Calculated properties

formula	case	functional	remark	largest opening diameter after removal of the most weakly bound molecule [Å]	fractional surface coverage by the molecules' van der Waals spheres	maximum pinhole diameter [Å]	average layer height above the surface, taken at the molecules' uppermost atoms [Å]
a-Si3N4 slab terminated by NH2 (4.3 nm⁻²) and NH (4.3 nm⁻²)	full inhibitor layer of (3-aminopropyl)triethoxysilane (bound by APTES → SiC9H22NO3* + H*, opening a bond of the surface), 1.7 molecules per nm² in a 1.16 nm² surface cell	r²SCAN+rVV10	one patch of a glass that a learned potential made; sensitive to the site; the slab has a lower form; this layer may not form	6.3	0.80	3.4	8.4